Calculated properties

| Formula | System | Theory | Remark | Result |
|---|---|---|---|---|
| NH2-terminated α-cristobalite SiO2(101) (4.9 NH2/nm²) | band of the Si-N stretch of NH2 bonded to Si (3 modes per cell) at the reacting site before the step N-H* + Hf(NEtMe)4 → N-Hf(NEtMe)3* + HNEtMe, 1.6 nm² per periodic cell | DFT-PBEsol | not checked against measurements; one of several forms of this termination; rough, from few k-points | infrared intensity (per cell, summed over both in-plane directions) 75 km/mol |
| β-Si3N4(0001) with 6.0 NH2 and 6.0 NH per nm² | band of the rock of NH2 bonded to Si (the highest in wavenumber of 3 such; one mode per cell) at the reacting site after the step N-H* + Hf(NMe2)4 → N-Hf(NMe2)3* + HNMe2, 1.5 nm² cell | r2SCAN+rVV10 | not checked against measurements; the product may have lower forms | infrared intensity (per cell, field normal to the surface) 8.3 km/mol |
| bare Ru(0001) | band of the symmetric W-C stretch of C bonded to O and W (one mode per cell) at the reacting site after the step W(CO)6 → W(CO)5* + CO*, 1.0 nm² cell | r2SCAN+rVV10 | not checked against measurements; the product may have lower forms | infrared intensity (per cell, field normal to the surface) 5.6 km/mol |
| clean (2 × 1) Si(001) surface | band of the bend of SiH bonded to Ge and two Si (2 modes per cell) at the reacting site after the step SiH2Cl2(g) → SiHCl2* + H* (at the two atoms of one dimer (bare Si and bare Ge)), 2.4 nm² per periodic cell | DFT-PBEsol | not checked against measurements; the product may have lower forms | infrared intensity (per cell, field normal to the surface) 0.3 km/mol |